Computed values

compound  case  theory  remark  result
Zn replacing Al, Ga or In at the interface of In0.5Al0.5P grown on (001) In0.5Ga0.5P  at a coverage of 1.55 × 10¹⁴ atoms cm⁻²  r2SCAN  -  energy at the In site in bulk In0.5Ga0.5P relative to the main interface site 0.01 eV; energy at the Ga site in bulk In0.5Ga0.5P relative to the main interface site -0.03 eV; energy on the Ga site in the eighth atomic layer of In0.5Ga0.5P relative to the main interface site -0.03 eV; relative energy for In-site substitution in the fourth In0.5Ga0.5P atomic layer (main interface site = 0) 0.05 eV; relative energy for Ga-site substitution in the fourth In0.5Ga0.5P atomic layer (main interface site = 0) 0.00 eV; ΔE (substituting for In in In0.5Ga0.5P atomic layer 2, relative to the main interface site) 0.09 eV
B-for-Ge/Si substitution at the C49-phase TiSi2(010)/Si0.5Ge0.5(001) interface  at a coverage of 1.62 × 10¹⁴ atoms cm⁻²  r2SCAN  another sort of site lies lower; an idealized interface; this method failed its lab check  energy at the Ge site in bulk Si0.5Ge0.5 relative to the main interface site 0.41 eV; energy at the Si site in bulk Si0.5Ge0.5 relative to the main interface site 0.37 eV; relative energy (Si-site substitution in the 6th Si0.5Ge0.5 atomic layer vs. main interfacial site) 0.26 eV; ΔE vs. main interface site (Ge site, 3rd atomic layer of Si0.5Ge0.5) 0.07 eV; ΔE vs. main interface site (Si site, 3rd atomic layer of Si0.5Ge0.5) 0.00 eV; ΔE (substituting for Si in Si0.5Ge0.5 atomic layer 2, relative to the main interface site) 0.05 eV